Calculated properties

[r²SCAN] hexagonal gallium nitride (GaN) [P6_3mc, #186], (a+c)-type threading dislocation, 1/3⟨11-23⟩ dislocation on (1-100), line parallel to [0001], energetically preferred core among those found, dipole separation 17 Å (remark: not checked against measurements; microscopy shows another core structure): shortest Ga-N bond (at the core) = 1.84 Å, longest Ga-N bond (at the core) = 2.31 Å